Simulation summary

amorphous InGaZnO₄, O atom (bonded to 1 In, 1 Ga and 2 Zn; 2.98 Å from the defect) at interstitial H (charge +1; as a hydroxyl; nearest metals Ga at 2.4 Å, Zn at 2.5 Å, Zn at 2.7 Å, Zn at 2.8 Å and Ga at 2.9 Å) by r2SCAN (remark: not checked against measurements; a learned potential made the glass; includes a lasting rearrangement of the glass; without the cell's charged background, about 0.2 eV higher per unit of positive charge; with the core hole its sign may differ) -> initial-state O 1s core-level binding energy shift relative to the O average in the defect-free film 0.44 eV, O 1s binding energy shift without final-state effects, relative to the same atom in the absence of the defect -0.23 eV